First-principles data

dissociation of adsorbed Ir(cyclo[CCH₂CH₂CHCHCH₂CH₂CH]) into Ir* and cyclo[CCH₂CH₂CHCHCH₂CH₂CH]* on Ir(100); rev-vdW-DF2 (remark: this method puts whole depositions too far uphill); reaction energy for separately adsorbed reactants and products: 0.47 eV
TiSi₂O₆ in non-crystalline form, reaction Si-O + H2O → Si-OH + H-O of one molecule with one Si-O bond, site-averaged over 3 representative bonds; rev-vdW-DF2 on r2SCAN+rVV10 geometries (remark: the same calculation in r2SCAN+rVV10 missed its lab check on reaction energies; a learned potential made the glass; the search is unsure in glasses with a metal; at some sites the attacked bond doesn't fully break); ΔE_rxn (vs. free molecule + empty glass, negative = favourable): 0.12 eV
bond scission in SiHOCH₃* to give CH₃O* and SiH* on ZrSi₂(021) with Si termination (axis convention c < a < b); rev-vdW-DF2 (remark: not checked against measurements); reaction energy for separately adsorbed reactants and products: -0.81 eV
elementary step SiFCH₃* → CH₃* + SiF* on Ti₅Si₃(0001) with mixed Si/Ti termination; r2SCAN+rVV10//rev-vdW-DF2 (remark: not checked against measurements; run without spin, with rev-vdW-DF2's change with spin added; the program warned about an electronic state); reaction energy for separately adsorbed reactants and products: -0.23 eV
reaction CpH* → (Cp)* + H* on Ni-terminated δ-Ni2Si(100) (axes b < a < c) precovered with 15.3 Si per nm², slab cell with a surface area of 1.05 nm²; optB88-vdW//rev-vdW-DF2 (remark: not checked against measurements; the surface itself rearranges); reaction energy for separately adsorbed reactants and products: 0.00 eV
otherwise bare Ge(001)-(2×1), reaction Br* + H* → HBr(g) (recombinative desorption) at facing atoms of two dimer rows (Ge-Br and Ge-H), in-plane supercell area 2.56 nm²; r2SCAN+rVV10 (remark: not checked against measurements); ΔE to the non-interacting products (reaction energy): 1.83 eV
CO₂(a) → CO(a) + O(a) on the Rh(211) surface with a preadsorbed oxygen density of 7.5 atoms/nm², slab cell with a surface area of 1.07 nm²; RPBE//rev-vdW-DF2 (remark: not checked against measurements); reaction energy for separately adsorbed reactants and products: 0.89 eV
bare Ta(110), reaction SiH3* → SiH2* + H* (further dissociation; following SiH4 → SiH3* + H*; the grafted Si is bonded to three Ta of the surface), 1.23 nm² cell; RPBE//r2SCAN+rVV10 (remark: not checked against measurements); reaction energy (ΔE_rxn): -0.49 eV; ΔE_rxn, product at the best site found: -0.87 eV
the reaction SiH4* → SiH3* + H* on Si-terminated CoSi2(111) precovered with 2.7 Me-amd per nm², 1.49 nm² cell, Me-amd: N,N'-dimethylacetamidinate; optB88-vdW//rev-vdW-DF2 (remark: not checked against measurements; the layer rearranges into a lower form than its reference; the layer has a lower arrangement that the search missed); reaction energy for separately adsorbed reactants and products: -0.90 eV
reaction Cu(Cp)* + O* → Cu(cyclo[CCHCHCHCH])* + OH* on Cu(111); r2SCAN+rVV10//rev-vdW-DF2 (remark: this method puts whole depositions too far uphill; an adsorbate's ring lies on the surface, and has nearly left its metal); reaction energy for separately adsorbed reactants and products: 0.03 eV
the reaction AlCpCl* → AlCl* + (Cp)* on Al-terminated D023-ZrAl3(110); r2SCAN+rVV10//rev-vdW-DF2 (remark: this method puts whole depositions too far uphill); reaction energy for separately adsorbed reactants and products: 0.21 eV
reaction of adsorbed Al(C₂H₅)₂ with adsorbed CuI to form adsorbed Al(C₂H₅)₂I and an adsorbed copper atom on Al/Cu-terminated η2-CuAl(001), with cell axes ordered b < c < a; optB88-vdW//rev-vdW-DF2 (remark: this method puts whole depositions too far uphill); reaction energy for separately adsorbed reactants and products: 0.18 eV
(0001) surface of rhenium carrying 3.8 F per nm² on the terrace, etch step *ReF4 + *F → ReF5(g) (the Re is an adatom, and takes F from the terrace), 1.05 nm² slab cell; RPBE//r2SCAN+rVV10 (remark: not checked against measurements; the open-shell product is less sure); ΔEr for forming the separated products: 2.32 eV; desorption energy (E_des) of the gas-phase product: 1.10 eV; desorption energy of the gas-phase product from its most stable adsorbed configuration found: 1.77 eV
CN_ad → Cad + N_ad on Al/Ru-terminated RuAl(110); r2SCAN+rVV10//rev-vdW-DF2 (remark: not checked against measurements; the slab's lower magnetic state isn't used); reaction energy for separately adsorbed reactants and products: -0.65 eV
reaction HCOOH* → HCOO* + H* on Ru(0001) precovered with 1.3 COD per nm², 1.59 nm² cell, cod: 1,5-cyclooctadiene; rev-vdW-DF2 (remark: not checked against measurements); reaction energy for separately adsorbed reactants and products: -1.21 eV
surface reaction HfHNF_ads → HfNF_ads + H_ads on HfN(100), Hf/N termination; r2SCAN+rVV10//rev-vdW-DF2 (remark: this method puts whole depositions too far uphill); reaction energy for separately adsorbed reactants and products: 0.48 eV
decomposition of surface-bound CH₃NCH to surface-bound CH₃N and CH on aluminum-terminated NiAl(100); rev-vdW-DF2 (remark: not checked against measurements); reaction energy for separately adsorbed reactants and products: 0.00 eV
reaction Cu(CH3)* → Cu* + CH3* on Al/Cu-terminated θ-CuAl2(101); RPBE//rev-vdW-DF2 (remark: this method puts whole depositions too far uphill); reaction energy for separately adsorbed reactants and products: -0.34 eV
amorphous In2O3, reaction In-O + H2S → In-SH + H-O of one molecule with one In-O bond, at one 2.32 Å bond picked for a low product, with the attacked In bonded to 5 O, and the leaving O to 4 In at angles of 90°, 105° and 135° to the bond; rev-vdW-DF2 on r2SCAN+rVV10 geometries (remark: the same calculation in r2SCAN+rVV10 missed its lab check on reaction energies; a learned potential made the glass; other bonds change too; the search is unsure in glasses with a metal; the molecule falls apart with no barrier; includes a lasting rearrangement of the glass); ΔE_rxn (vs. free molecule + empty glass, negative = favourable): 1.13 eV
reaction HfCpCl3* + Si* → HfCpCl2* + SiCl* on Si-terminated HfSi(210) (axes b < c < a); RPBE//rev-vdW-DF2 (remark: this method puts whole depositions too far uphill); reaction energy for separately adsorbed reactants and products: -0.06 eV
H-terminated InN(0001) apart from the reaction site, reaction CH3* + H* → CH2* + H2(g) (elimination from an adsorbed fragment; the group's H leaves with the other site's H) at two neighbouring top atoms (In-CH3 and In-H), 3/4 ML H, 1.30 nm² supercell; HSE06-D3(BJ)//r2SCAN+rVV10 (remark: not checked against measurements); ΔE to the non-interacting products (reaction energy): 1.73 eV; energy of reaction to the separated products, best of the sites examined: 1.66 eV; E_rxn, adsorbed final state, no desorption: 1.57 eV; E_des of the gaseous product: 0.16 eV
bare rutile SnO2(110), etch step *SnF2 + HF(g) → *SnF2-F + H (on 1 O) (HF splitting its H-F bond; once the site has reacted with 2 HF), 1.29 nm² cell; RPBE//r2SCAN+rVV10 (remark: not checked against measurements; sensitive to the slab's thickness); E_rxn (product minus isolated reactants): 0.62 eV
the reaction Ni(CH3NC(CH3)NCH2)* → Ni* + CH3NC(CH3)NCH2* on Ni/Si-terminated NiSi(010) (axes b < a < c); rev-vdW-DF2 (remark: this method puts whole depositions too far uphill); reaction energy for separately adsorbed reactants and products: -0.06 eV
LiF(100), ligand transfer F* + Al(NMe2)3 → NMe2* + AlF(NMe2)2, which hands NMe2 to a top Li atom (originally bonded to 5 F), 1.18 nm² slab cell; RPBE//r2SCAN+rVV10 (remark: not checked against measurements; a surface atom is also pulled from its site; the product has a lower form); reaction energy from the separated reactants to the separated products: 2.36 eV; desorption energy (E_des) of the gas-phase product: 0.62 eV